Calculated properties

When Fe on Mg's site in MgO (space group Fm-3m) (net spin 4 μB at charge 0 and 3 μB at charge -1) is calculated with HISS (remark: the carrier changes its orbital on the way; such barriers missed their lab check, and real ones can be far lower), the classical capture barrier from the configuration-coordinate curves (electron capture at charge 0) is 0.01 eV and the Marcus capture barrier (electron capture at charge 0) is 0.01 eV.
When BAs (space group F-43m) (in shear on (001) along [100], other stresses relaxed) is calculated with PBEsol (remark: the same calculation in r2SCAN missed its lab check), the ideal shear strength (first peak of the true stress) is 33.6 GPa.
We ran PBE0-D3(BJ)/SMD//B3LYP-D4 on aqueous scission of the Si-Si bond in SiHF-Si by HF together with H3O⁺ on the edge of a 10-atom silicon cage terminated with H, a cluster model of Si (100) (associative alternative to the most favorable pathway found, 1 M etchant as a preformed complex, 3 added explicit waters) (remark: this method missed its lab check; the vibrations don't confirm a saddle) and found that its Gibbs energy barrier at 25 °C (largest rise from the reactants or any minimum reached first) is 116.2 kJ/mol.
When palladium diffusion by exchange with a vacancy in tetragonal AlN2Ti (space group I4_1/amd) (alloy with ordered site occupancy, diffusing atom at a N lattice site, forming a pair with a missing N atom) is calculated with RPBE on r2SCAN geometries (remark: not checked against measurements; activation energies built on it missed their lab check), the migration barrier (within the (001) plane) is 3.30 eV, the upper bound on the migration barrier (in all three dimensions) is 3.53 eV and the top of the highest hop in which the guest moves (above the lowest guest-vacancy pair) is 1.30 eV.
We ran ωB97M-V without VV10//ωB97X-D3(BJ) on gaseous Co(CF3)(CO)3 (name: tricarbonyl(trifluoromethyl)cobalt) (remark: not checked against measurements; a ground state's spin is unsure) and found that its mean static electronic polarizability is 13.1 Å³.
We ran HSE06 on an O vacancy near the interface of amorphous Al2O3 on β-Ga2O3(-201) (5.0 Å into the amorphous Al2O3 from interface 1) (remark: one site in one model; one charge is only metastable; a lower structure may be missing; this method missed its lab check) and found that its transition level above valence band of β-Ga2O3 (+2/+1) is 4.99 eV and its transition level above valence band of β-Ga2O3 (+2/0) is 4.53 eV.
When an O atom (bonded to 1 Hf at 1.97 Å and 2 Mo at 1.98 to 2.08 Å; 3.0 Å from the defect's centre; 1.3 Å outside the electrode's outer plane) at interstitial O (3.8 Å into the monoclinic HfO2(010) from the electrode's outer plane) in a stack of monoclinic HfO2(010) sandwiched between Mo(110) electrodes with 5.6 additional O atoms/nm² is calculated with PBEsol ΔSCF on r2SCAN geometries (remark: atoms' shifts narrowly missed their lab check; one small model of the interface; includes a wider rearrangement of the stack; atoms move off their sites; the shift's zero is unsure by a few tenths of an eV), the core-level O 1s binding-energy shift (relative to the mean line 3 to 5.5 Å from the metal in the monoclinic HfO2(010) without the defect) is -0.52 eV, the initial-state part of the O 1s shift (relative to the mean line 3 to 5.5 Å from the metal in the monoclinic HfO2(010) without the defect) is 0.22 eV and the final-state (screening) part of the O 1s shift (relative to the mean line 3 to 5.5 Å from the metal in the monoclinic HfO2(010) without the defect) is -0.74 eV.
When a single gas-phase pair of neutral Hf and Hg atoms (spin-polarized (unrestricted), lowest state found) is calculated with scalar-relativistic Hartree-Fock (remark: unlike r2SCAN's), the net number of unpaired spins (0.7 Å apart) is 4, the net number of unpaired spins (0.8 Å apart) is 4, the net number of unpaired spins (2.2 Å apart) is 4 and the net number of unpaired spins (2.4 Å apart) is 4.
We ran HSE06-D3(BJ) on r2SCAN+rVV10 geometries on one Se atom on free-standing monolayer h-BN with a four-atom hole (one B and its three neighbours) (remark: r2SCAN+rVV10 missed the one such barrier measured; bonds of the sheet break open; only between two bound sites, not for getting free; leaving the opening costs more; partly strain, at r2SCAN+rVV10's lattice constant) and found that its barrier to pass through the sheet from where it lands is 0.87 eV.
We ran r2SCAN+rVV10 on C2H6 on the Ti-ended clean TiN(111) slab (molecular adsorption, coverage 1.08 nm⁻²) (remark: the slab's magnetism is unchecked; the slab's magnetism is probably much exaggerated; at best metastable, as a reacted form is lower in r2SCAN+rVV10) and found that its shortest bond from adsorbate C to surface Ti is 2.75 Å, its largest change in C-H bond length on adsorption is 0.021 Å and its largest change in C-C bond length on adsorption is -0.004 Å.
When the reaction Ni(CH3N(CH2)CH2CH2N(CH3)CH3)Cl2* → NiCl2* + CH3N(CH2)CH2CH2N(CH3)CH3* on Al-terminated NiAl(100) is calculated with rev-vdW-DF2, the Ni-N distance in the transition state (breaking bond) is 3.78 Å, the magnitude of the transition state's imaginary frequency (rigid slab) is 274 cm-1, the net Bader charge on the adsorbate in the transition state is -3.39 e and the zero-point correction to the forward barrier is -0.10 eV.
We ran ωB97M-V/SMD//B3LYP-D4 on the NH3-facilitated reaction of water with SiF3-H that breaks the Si–H bond in aqueous solution (microsolvated by 3 extra waters, 1 mol/L etchant, associative route) (remark: this method missed its lab check) and found that its gas-phase electronic part of the Gibbs energy barrier at 25 °C is 161.0 kJ/mol, its continuum solvation part of the Gibbs energy barrier at 25 °C is -62.2 kJ/mol, its zero-point part of the Gibbs energy barrier at 25 °C is -11.8 kJ/mol, its thermal enthalpy part of the Gibbs energy barrier at 25 °C is -4.9 kJ/mol and its entropic (-TΔS) part of the Gibbs energy barrier at 25 °C is 10.2 kJ/mol.